| formula | symmetry | system | method | remark | apparent activation energy for a-axis diffusion by the Si vacancy mechanism at 300 °C, vacancy formation plus migration [eV] |
|---|---|---|---|---|---|
| rhodium silicide (RhSi) | Pnma, No. 62 | Rh excess of 0.2 at.% | RPBE + dilute-defect thermodynamics | the same calculation in r2SCAN missed its lab check on diffusion in compounds | 2.03 |